WC-type MoC (-2% isotropic strain within the (0001) plane) was studied in TM, where its atomic volume equals 10.0 Å3/atom.
Within r²SCAN, monoclinic CsHTe3 [No. 4] is found to have an atomic volume of 40.9 Å3/atom.
Within PET-OMAD-S (machine-learned potential), rhombohedral InGa4Sb3As2 [No. 160] is found to have a compression modulus of 51 GPa.
Within PBEsol, hexagonal RhPd [No. 187] (lattice fixed to that of PtPd) is found to have a mean nearest-neighbor separation of 2.720 Å and an average distance from the Rh site to its 12 nearest neighbors of 2.759 Å.
Within r²SCAN, monoclinic Cu2HgGeS2Te2 [No. 5] (-1% isotropic strain within the (010) plane) (remark: without LO-TO splitting) is found to have a highest phonon wavenumber at q = 0 (without LO–TO splitting) of 339 cm^-1.
Within r²SCAN, Zr5NbC2N4 [P-6m2] is found to have an atomic volume of 12.1 Å3/atom.
Within LDA, orthorhombic Ca2Cu2SbAs [No. 74] is found to have a D(E) averaged from about 0.4 eV below to about 0.4 eV above EF of 0.152 states/eV per atom and an enthalpy of mixing ΔH_mix from the P4/nmm end members CaCuAs and CaCuSb of 12.31 meV per atom.
orthorhombic MgCdZn2S4 [No. 38] was studied in r²SCAN, where its volumetric mass density equals 3.601 g cm⁻³, its mean nearest-neighbor separation equals 2.373 Å, its lattice parameter along the a axis equals 3.959 Å, its cell parameter along the b axis equals 9.389 Å, its unit cell dimension c equals 9.817 Å and its average distance from the S site to its 4 nearest neighbors equals 2.421 Å.
tetragonal PdAu2In [No. 123] was studied in optB86b-vdW, where its atomic volume equals 17.5 Å3/atom.
CdZrNi2 [P4/mmm] was studied in SevenNet-l3i5 (machine-learned potential), where its arithmetic mean of the Voigt and Reuss shear moduli equals 31.50 GPa, its VRH Young's modulus equals 86.60 GPa, its C11 equals 150.0 GPa, its C12 equals 120.8 GPa, its C13 equals 89.19 GPa and its C33 equals 145.3 GPa.
tetragonal Cs2CdO2 [No. 139] was studied in PBEsol, where its C33 equals 57.43 GPa, its C44 equals 7.64 GPa, its Poisson's ratio νH in the Hill approximation equals 0.337, its isotropic aggregate VP equals 2.713 km s⁻¹, its transverse sound velocity vt of the polycrystalline aggregate equals 1.347 km s⁻¹ and its θD^el equals 149.4 K.
monoclinic Ba4RhAsBrCl [No. 10] was studied in PBEsol (remark: doubtful), where its ε∞ (isotropic average) equals 7.391 and its directionally averaged long-wavelength refractive index equals 2.719.
Within HISS, tetragonal WCoAl5 [No. 123] is found to have a lowest zone-center optical phonon frequency (negative if imaginary) of 140.4 cm^-1.
rhombohedral Sr2BiSbO6 [No. 148] (external pressure of 2 GPa) was studied in r²SCAN+SOC, where its atomic volume equals 14.6 Å3/atom.
Within LDA, trigonal RbLiZrF6 [No. 149] is found to have a directionally averaged hole effective mass (harmonic mean) of 3.423 m0.
Within r²SCAN, In2GaP3 [I-4m2] (at 2 GPa) is found to have a lowest zone-center optical phonon frequency (negative if imaginary) of 65.75 cm^-1, an average lattice thermal conductivity at 300 K of 44.75 W/m-K, a lattice thermal conductivity perpendicular to the c axis at 300 K of 48.84 W/m-K and an isotropic average of the lattice thermal conductivity tensor at 300 K in the absence of isotopic disorder of 45.92 W/m-K.